Computed values

Q: What does r²SCAN give for orthorhombic Mg2Rh2Ge in Immm?
A: The elastic stiffness constant C44 is 26.0 GPa, the elastic stiffness constant C55 is 37.1 GPa and the elastic stiffness constant C66 is 72.0 GPa.

Q: What does r²SCAN give for monoclinic WNi4P16 in C2/c?
A: The elastic stiffness constant C46 is -3.1 GPa.

Q: What does r²SCAN give for tetragonal Zr4Ru in I4/m?
A: The elastic stiffness constant C16 is 15.1 GPa.

Task: estimate the r²SCAN result for YMg5Rh6 in Cmmm.
Answer: elastic stiffness constant C44 67.8 GPa, elastic stiffness constant C55 68.4 GPa and elastic stiffness constant C66 51.6 GPa

Task: estimate the r²SCAN+U result for trigonal Cu2FeAlO4 in P-3m1.
Answer: elastic stiffness constant C11 256 GPa, elastic stiffness constant C12 83.2 GPa, elastic stiffness constant C13 110 GPa, elastic stiffness constant C33 535 GPa, elastic stiffness constant C44 32.7 GPa and elastic stiffness constant C14 -2.6 GPa

Task: estimate the r²SCAN+U result for Tutton salt Cs2Fe(SO4)2·6H2O.
Answer: elastic stiffness constant C46 -0.2 GPa

Task: estimate the r²SCAN result for monoclinic Sc2NiSi2 in C2/m.
Answer: elastic stiffness constant C44 81.1 GPa, elastic stiffness constant C55 81.9 GPa, elastic stiffness constant C66 78.9 GPa, elastic stiffness constant C15 5.1 GPa, elastic stiffness constant C25 3.1 GPa and elastic stiffness constant C35 3.1 GPa

Q: What does r²SCAN give for half-Heusler TiIrSb in F-43m?
A: The elastic stiffness constant C11 is 257 GPa, the elastic stiffness constant C12 is 129 GPa and the elastic stiffness constant C44 is 76.2 GPa.